Calculated properties

We ran revTPSS on RuTaCN (P63mc) (remark: doubtful: it includes the strain energy of another functional's geometry) and found that its enthalpy of formation is 0.01 eV per atom.
We ran PBEsol on HfW2Ge3Si3 (I4mm) and found that its enthalpy of formation is -0.28 eV per atom.
When Al2AsSb (P3m1) is calculated with PBE, the enthalpy of formation is -0.30 eV per atom.
When CsCdN3O6 (R3) is calculated with PBEsol, the enthalpy of formation is -0.76 eV per atom.